{"compound": "Ir(111) covered by a quarter monolayer of fcc-hollow O in a (2×2) structure", "system": "band of the antisymmetric C-H stretch of CH3 bonded to C (2 modes per cell) at the reacting site after the step Ru(EtCp)2 → C14H17Ru* + H* (Ru(EtCp)2 dissociates at a C-H bond of an ethyl's CH3), supercell cross-section 1.0 nm²", "method": "PBEsol", "remark": "the product may have lower forms", "mean bond distance of the stretching bonds [Å]": 1.103}
{"compound": "pristine Ru(0001)", "system": "band of the symmetric Ru-C stretch of CH bonded to two C and Ru (2 modes per cell) at the reacting site after the step RuCp2 → Ru(C5H5)* + C5H5*, supercell cross-section 1.0 nm²", "method": "rev-vdW-DF2", "remark": "the product may have lower forms", "mean bond distance of the stretching bonds [Å]": 2.279}
{"compound": "OH-terminated α-cristobalite SiO2(101) with 4.9 single Si-OH groups per nm²", "system": "band of the O-H stretch of hydrogen-bonded OH bonded to Si (the lower in wavenumber of 2 such; one mode per cell) at the reacting site after the step Ru(chd)(CO)3 → Ru(chd)(CO)2* + CO (chd = 1,3-cyclohexadiene), supercell cross-section 1.6 nm²", "method": "r²SCAN+rVV10", "remark": "the product may have lower forms", "mean bond distance of the stretching bonds [Å]": 0.968, "bond-parallel Cartesian force constant k∥ between the two bonded atoms [eV/Å²]": 46.4, "dHB(H···O) [Å]": 1.94}
{"compound": "hydroxylated α-Al2O3(0001) (15.3 bridging OH/nm²)", "system": "band of the O-H stretch of hydrogen-bonded OH bonded to two Al (2 modes per cell) at the reacting site before the step O-H* + (O)2MoF4* → (O)3MoF3* + HF (earlier: MoF6 binds at O-H and loses F as HF, then the grafted group loses F as HF to another O-H), supercell cross-section 1.4 nm²", "method": "r²SCAN+rVV10", "mean bond distance of the stretching bonds [Å]": 0.968, "bond-parallel Cartesian force constant k∥ between the two bonded atoms [eV/Å²]": 45.8, "dHB(H···F/O) [Å]": 1.91}
{"compound": "pristine Rh(111)", "system": "band of the antisymmetric N-C stretch of CH3 bonded to N (mixed with the rock of CH3 bonded to N; the higher in wavenumber of 2 such; one mode per cell) at the reacting site before the step NMe2* + H* → HNMe2 (earlier: HNMe2 dissociates at a bond to H), supercell cross-section 1.0 nm²", "method": "PBEsol", "mean bond distance of the stretching bonds [Å]": 1.460}
{"compound": "β-Si3N4(0001) with NH2 and NH coverages of 6.0 and 6.0 nm⁻²", "system": "band of the C-C stretch of CH2 bonded to two C (mixed with the bend of CH bonded to two C and Ru; C-C stretch of CH bonded to two C and Ru; one mode per cell) at the reacting site after the step Ru(chd)(CO)3 → Ru(chd)(CO)2* + CO (chd = 1,3-cyclohexadiene), supercell cross-section 1.5 nm²", "method": "r²SCAN+rVV10", "remark": "the product may have lower forms", "mean bond distance of the stretching bonds [Å]": 1.512, "bond-parallel Cartesian force constant k∥ between the two bonded atoms [eV/Å²]": 18.4, "weight of the assigned motion in the band [%]": 29}
{"compound": "hydroxylated m-HfO2(-111) with 2.3 terminal and 2.3 bridging OH groups per nm²", "system": "band of the symmetric C-H stretch of CH2 bonded to C and Ga (one mode per cell) at the reacting site after the step O-H* + GaEt3 → O-GaEt2* + C2H6, supercell cross-section 1.3 nm²", "method": "PBEsol", "remark": "the product may have lower forms", "mean bond distance of the stretching bonds [Å]": 1.106}
{"compound": "θ-TaN(0001), with a full layer of NH in the places of the next N", "system": "band of the antisymmetric Ta-N stretch of NH bonded to three Ta (mixed with the skeletal bend at NH bonded to three Ta; the higher in wavenumber of 2 such; 7 modes per cell), supercell cross-section 0.9 nm²", "method": "rev-vdW-DF2", "remark": "an idealized termination", "mean bond distance of the stretching bonds [Å]": 2.100}
{"compound": "Ge(100)-(2×1), with one OH and one H on each dimer, and every OH on the same side of the row", "system": "band of the Ge-O stretch of OH bonded to Ge (2 modes per cell) at the reacting site after the step O-H* + HfCl4 → O-HfCl3* + HCl, 1.3 nm² cell", "method": "rev-vdW-DF2", "remark": "the product may have lower forms", "mean bond distance of the stretching bonds [Å]": 1.840}
{"compound": "Si(001)-2×1 surface without adsorbates", "system": "band of the Si-H stretch of SiH bonded to three Si (one mode per cell) at the reacting site after the step Ge2H6(g) → Ge2H5* + H* (at neighbouring atoms of two dimers in one row (bare Si and bare Ge)), supercell cross-section 2.4 nm²", "method": "PBEsol", "remark": "the product may have lower forms", "mean bond distance of the stretching bonds [Å]": 1.511}
{"compound": "pristine Mo(110)", "system": "band of the Al-O stretch of O bonded to Al, C and two Mo (mixed with the rock of CH3 bonded to C; skeletal bend at Mo bonded to Al, 10 Mo and O; the lower in wavenumber of 2 such; one mode per cell) at the reacting site after the step AlMe2(OiPr) → AlMe(OiPr)* + Me*, supercell cross-section 1.1 nm²", "method": "PBEsol", "remark": "the product may have lower forms", "mean bond distance of the stretching bonds [Å]": 1.897}
{"compound": "bare Cu(100)", "system": "band of the antisymmetric N-C stretch of CH3 bonded to N (mixed with the rock of CH3 bonded to N; one mode per cell) at the reacting site after the step SiMe3(NMe2) → SiMe3* + NMe2*, 1.0 nm² cell", "method": "PBEsol", "remark": "the product may have lower forms", "mean bond distance of the stretching bonds [Å]": 1.458}